Zr5BSn3 (space group P63/mcm), Bi substituting for Sn, 1 in 12
functional: DFT-LDA
density of states within about 0.4 eV of the Fermi energy: 0.607 states/eV per atom

Zn3AuNiRhZr3 (space group P3), neutral Au antisite on the Zr site, calculated in a cell of 27 atoms
functional: DFT (PBEsol)
density of states within about 0.4 eV of the Fermi energy: 0.618 states/eV per atom